According to GGA-PBEsol, BaMg₂Cu₂ in I4/mmm, #139 (uniaxially strained by +1.5% along [001]) has a density of states within about 0.2 eV of the Fermi energy of 0.567 states/eV per atom and an applied uniaxial stress (σ > 0 for tension) of 0.553 GPa.